Simulation summary

When In2Ga3P4Sb (#8) (under uniaxial strain of -2.4% in the [010] direction) is calculated with GAM (remark: doubtful), the hole conductivity effective mass (directional harmonic mean) is 0.186 m₀.
When HgBr2 (#36) is calculated with DFT (LDA) (remark: doubtful), the hole conductivity effective mass (directional harmonic mean) is 1.248 m₀.
We ran WC on K5AuCl4 (#12) and found that its hole conductivity effective mass (directional harmonic mean) is 2.009 m₀.
We ran TASK on post-aragonite CaCO3 (#59) (remark: doubtful) and found that its hole conductivity effective mass (directional harmonic mean) is 1.494 m₀.
When SrAu2Se2 (#15) is calculated with mTASK, the hole conductivity effective mass (directional harmonic mean) is 0.955 m₀.
When monoclinic Y2O3 (C2/m) is calculated with DFT (LDA), the hole conductivity effective mass (directional harmonic mean) is 1.272 m₀.
When AlPGeS (#156) is calculated with rSCAN, the hole conductivity effective mass (directional harmonic mean) is 0.503 m₀.
We ran DFT (PBEsol) on tetragonal SiS2 (I-42d) and found that its hole conductivity effective mass (directional harmonic mean) is 1.030 m₀.